First-principles data

Rh2MnIn (P4/mmm); r²SCAN; density of states at the Fermi energy: 0.38 per eV per atom
Ga₅Rh₆Co (Immm); r²SCAN; density of states at the Fermi energy: 0.18 per eV per atom
Sn₅In (Cmmm); r²SCAN; density of states at the Fermi energy: 0.54 per eV per atom
AuNiBa₂ (Amm2); r²SCAN; density of states at the Fermi energy: 0.68 per eV per atom
Pt₂Rh₅Fe (I4/mmm); r²SCAN; density of states at the Fermi energy: 1.07 per eV per atom
ZnPdZr (P6₃/mmc); r²SCAN; density of states at the Fermi energy: 0.64 per eV per atom
ZrNbNiSi2 (C2/m); r²SCAN; density of states at the Fermi energy: 0.48 per eV per atom
MgPd2Al9 (I41/amd); r²SCAN; density of states at the Fermi energy: 0.25 per eV per atom